compound & space group & system & method & work function [eV] \\
\hline
Dy2RhAl4Si2 (001) surface & I4/mmm, #139 & - & r2SCAN meta-GGA & 2.65 \\
Zr$_3$CN$_2$(10$\bar{1}$2) slab & P$\bar{3}$m1, trigonal & - & r2SCAN meta-GGA & 2.48 \\
InLa$_2$Te(102) slab & P4/mmm, tetragonal & - & r2SCAN meta-GGA & 3.21 \\
C15 Ir$_2$Zr(331) slab & - & - & r2SCAN meta-GGA & 3.98 \\
Au$_3$Yb(001) slab & Pmmn, orthorhombic & - & r2SCAN+rVV10 & 4.53 \\
Cs2Sb3Te6 & C2/m & (001) surface & r2SCAN+rVV10 & 1.60 \\
L12 Fe$_3$Ge(221) slab & - & - & r2SCAN meta-GGA & 4.30 \\
CsCl-type RhMg(310) slab & - & - & r2SCAN meta-GGA & 3.83 \\
GaNb$_3$Si(131) slab & Cmmm, orthorhombic & - & r2SCAN meta-GGA & 4.20 \\
Y$_2$LaTe$_4$(001) slab & Cmcm, orthorhombic & - & r2SCAN+rVV10 & 3.79 \\
AgCu$_4$(121) slab & I4/m, tetragonal & - & r2SCAN meta-GGA & 4.72 \\
Sn$_3$La$_6$O$_2$(112) slab & Cmmm, orthorhombic & - & r2SCAN meta-GGA & 2.49 \\
HgPbAg$_2$Te$_3$S(010) slab & Cm, monoclinic & - & r2SCAN+rVV10 & 4.75 \\
Ag$_2$Mg$_3$(105) slab & I4/mmm, tetragonal & - & r2SCAN meta-GGA & 4.03 \\
Ga$_2$Ir(111) slab & Fm$\bar{3}$m, cubic & - & r2SCAN meta-GGA & 4.45 \\
GaMnNi$_2$(100) slab & I4/mmm, tetragonal & - & r2SCAN meta-GGA & 4.55 \\
La5Si3 & P63/mcm & (10-12) surface & r2SCAN meta-GGA & 2.90 \\
WTa$_6$(32$\bar{5}$1) slab & R$\bar{3}$, rhombohedral & - & DFT (PBEsol) & 4.32 \\
SnGaCa(10$\bar{1}$4) slab & P6$_3$/mmc, hexagonal & - & r2SCAN meta-GGA & 4.05 \\
Ga$_2$Ag$_5$(31$\bar{2}$) slab & C2/c, monoclinic & - & r2SCAN meta-GGA & 4.39 \\
Sc6O & R-3 & (11-23) surface & r2SCAN+rVV10 & 3.45 \\
Zr$_5$HfN$_5$(010) slab & C2/m, monoclinic & - & r2SCAN meta-GGA & 2.62 \\
Pb$_3$La$_5$(0001) slab & P6$_3$/mcm, hexagonal & - & r2SCAN+rVV10 & 2.75 \\
AlCo$_2$Si(110) slab & Fm$\bar{3}$m, cubic & - & r2SCAN meta-GGA & 4.80 \\